Calculated properties

diamond-cubic Ge (Fd-3m), Bi on Ge's site next to S on Ge's site, in its lowest form at each charge | HSE06 (remark: a charge isn't stable at this strain) | strain-induced shift in formation energy for the lowest-energy defect orientation, uniaxial stress along [110], +1% strain, q = -1, EF = E_VBM -140 meV